{"compound": "ordered K₀.₄Li₀.₆I", "space_group": "C2/m", "method": "r2SCAN+rVV10", "electron mass (at 14° from a) [m_e]": 0.32, "electron mass (along b) [m_e]": 0.33, "electron mass (at 14° from the normal to the ab plane) [m_e]": 0.34}